Computed values

With DFT-r2SCAN, we obtain for GaN:Ti (P63mc, [Ti] = 2.7×10²¹ cm⁻³, 6.25% of Ga sites) (periodic array of neutral dopants, at the undoped r2SCAN lattice, site symmetry m, no spin-orbit coupling) (remark: not checked against measurements; another form is close in energy, and other methods may prefer it; dopant states pin the Fermi level, so the carrier count is an estimate) a band center of the lowest minority-spin Ti d-derived CB state above the valence-band maximum of 4.10 eV, an Ed,min − EV for the lowest minority-spin Ti d level in the conduction band of 3.88 eV, a minority-spin lowest Ti d band top in the conduction band, referenced to the valence band maximum of 4.25 eV, a percent occupancy of the lowest minority-spin Ti d resonant level in the conduction band of 0.0 % and a Ti weight of the lowest minority-spin Ti d level in the conduction band of 76 %.